Calculated properties

1. 6-cation-layer (01-11) free-standing slab of La2O3 in the hexagonal P-3m1 phase, indexed on a 3.9 × 3.9 × 6.1 Å cell, 2×1 cell, with 2 × (O added as a peroxide) on each face per 55 Å² cell: r²SCAN+rVV10 (remark: not checked against measurements) change from the bulk in the spacing between cation layers 1 and 2 (counted from the surface, mean of both faces) 2.3 %, change from the bulk in the spacing between cation layers 2 and 3 (counted from the surface, mean of both faces) 0.5 %, change from the bulk in the spacing between cation layers 3 and 4 (counted from the surface, mean of both faces) -0.3 %
2. vacuum-separated HfO2 (101) slab containing 8 cation planes and constructed from the non-centrosymmetric orthorhombic structure (space group Pca2_1), polar axis c, at -1.5% biaxial strain, bare: r²SCAN+rVV10 (remark: this method missed its lab check; it may have no barrier to the lower form; only metastable) change from the bulk in the spacing between cation layers 1 and 2 (counted from the polarization's positive face) 0.2 %, change from the bulk in the spacing between cation layers 2 and 3 (counted from the polarization's positive face) -4.3 %, change from the bulk in the spacing between cation layers 3 and 4 (counted from the polarization's positive face) -2.9 %, change from the bulk in the spacing between cation layers 4 and 5 (counted from the polarization's positive face) 3.2 %, change from the bulk in the spacing between cation layers 5 and 6 (counted from the polarization's positive face) 3.3 %, change from the bulk in the spacing between cation layers 6 and 7 (counted from the polarization's positive face) 6.1 %
3. a free-standing (111) film of 8 cation layers cut from polar orthorhombic (Pca21) Hf0.5Zr0.5O2, polar axis c, Hf and Zr in alternate planes, with 4 × (O replaced by 2 F) on each face per 45 Å² cell: r²SCAN+rVV10 (remark: not checked against measurements) change from the bulk in the spacing between cation layers 1 and 2 (counted from the polarization's positive face) 8.3 %, change from the bulk in the spacing between cation layers 2 and 3 (counted from the polarization's positive face) 0.0 %, change from the bulk in the spacing between cation layers 5 and 6 (counted from the polarization's positive face) 0.3 %, change from the bulk in the spacing between cation layers 6 and 7 (counted from the polarization's positive face) -0.3 %
4. a free-standing (100) film of 12 cation layers cut from α-PbO2-type (Pbcn) GeO2, indexed on a 4.3 × 5.3 × 4.8 Å cell, bare: r²SCAN+rVV10 (remark: this method missed its lab check) change from the bulk in the spacing between cation layers 1 and 2 (counted from the surface, mean of both faces) -1.6 %, change from the bulk in the spacing between cation layers 2 and 3 (counted from the surface, mean of both faces) -0.2 %, change from the bulk in the spacing between cation layers 3 and 4 (counted from the surface, mean of both faces) 0.2 %, change from the bulk in the spacing between cation layers 4 and 5 (counted from the surface, mean of both faces) 0.1 %, change from the bulk in the spacing between cation layers 5 and 6 (counted from the surface, mean of both faces) 0.1 %, change from the bulk in the spacing between cation layers 6 and 7 (counted from the surface, mean of both faces) 0.1 %
5. slab model of the orthorhombic Pbcn ZrO2 (111) surface (free-standing, 5 cation layers), indexed on a 5.0 × 5.6 × 5.2 Å cell, with 1 HF taken up on each face per 48 Å² cell: r²SCAN+rVV10 (remark: not checked against measurements; the Pbcn crystal isn't quite a minimum; it may have no barrier to the lower form; sensitive to the arrangement of H; only metastable) change from the bulk in the spacing between cation layers 1 and 2 (counted from the face with the higher vacuum level) -6.1 %, change from the bulk in the spacing between cation layers 2 and 3 (counted from the face with the higher vacuum level) -4.4 %, change from the bulk in the spacing between cation layers 3 and 4 (counted from the face with the higher vacuum level) -2.4 %, change from the bulk in the spacing between cation layers 4 and 5 (counted from the face with the higher vacuum level) 1.4 %